First-principles data

GGA-PBEsol predicts that the (11-20) surface of CuPt-ordered Ga2AsSb (R3m) (6.3 Å film) has a mean distance to the nearest neighbour of 2.499 Å, a distance between the film's outermost nuclei of 4.881 Å and a shortest distance between two atoms of 2.430 Å.
GGA-PBEsol predicts that the (11-20) surface of TaAs (P-6m2) (8.4 Å film) has a mean distance to the nearest neighbour of 2.578 Å, a distance between the film's outermost nuclei of 7.422 Å and a shortest distance between two atoms of 2.552 Å.
GGA-PBEsol gives tetragonal MgS5Zn4(100) surface (I-4, tetragonal) (slab thickness = 8.6 Å) a mean distance to the nearest neighbour of 2.222 Å, a distance between the film's outermost nuclei of 8.329 Å and a shortest distance between two atoms of 2.123 Å.
GGA-PBE gives the (0001) surface of Fe4CoNi2 (R-3m) (17.2 Å film) a mean distance to the nearest neighbour of 2.388 Å, a distance between the film's outermost nuclei of 16.01 Å and a shortest distance between two atoms of 2.313 Å.